{"formula": "tetragonal MnPtCu2", "sg": "I-4m2, no. 119", "case": "Au_Cu defect (site 1 of 2), 1 of 16 replaced", "xc": "DFT (r2SCAN)", "average DOS within approximately ±0.4 eV of the Fermi level [states/eV per atom]": 0.273, "spin polarization around the Fermi energy [%]": 4.31, "total spin moment m_s of the cell [μB]": 0.200, "largest atomic spin magnetic moment [μB]": 4.071}